First-principles data

Ti₂VPt₅(0 3 1) surface (Ibam) / DFT-r2SCAN / E_surf: 2.07 J/m²
AsN₉(1 0 -1) surface (P2₁/c) / r2SCAN+rVV10 / E_surf: 0.19 J/m²
La₃LuCu₂₈O₄₈ (Fm-3) / r2SCAN+U / maximum local moment m_max: 0.85 μ_B / μ_0M: 0.00 T
SrCu₂GeS₄ (I-42m) / DFT-HSE06 / computed minimum direct band gap: 2.10 eV / computed band gap with SOC: 2.10 eV / mass density: 4.17 g/cm^3 / energy relative to the most stable decomposition products: 36 meV per atom; vs observed: SrCu2GeS4 (trigonal): band gap = 2.8 eV, density = 4.12 g/cm³ (from lattice parameters, X-ray)
alpha-GaTe, Alᵢ / a hydrogen-like model (on r2SCAN+rVV10's band mass) (remark: a hydrogen-like estimate) / donor ionization energy: 0.03 eV
Ni3AlO6 (P-3m1) / DFT-r2SCAN / modulus of rigidity: 57 GPa / Young modulus: 154 GPa
Ca₂Ni₃Ge₂ (Pmma) / DFT-r2SCAN / average energy of a set of vacancies: 1.22 eV
tetragonal WSi₂ / DFT-r2SCAN / B_0: 235 GPa; vs observed: bulk modulus = 222 GPa
Bi₁₁In₂₀MoSe₄₈ (P1) / r2SCAN+rVV10 / formation energy from the elements: -0.49 eV atom⁻¹
Ta₅₄S (P4/mmm), nonmagnetic calculation / DFT-r2SCAN / mean atomic volume: 18.0 Å³/atom
AlAsTe (Pnma) / vdW-DF3-opt2 / mass density: 4.64 g/cm^3 / energy relative to the most stable decomposition products: 63 meV per atom
Ti₄PdCu(0 1 0) surface (Cmmm) / DFT-r2SCAN / WF: 4.34 eV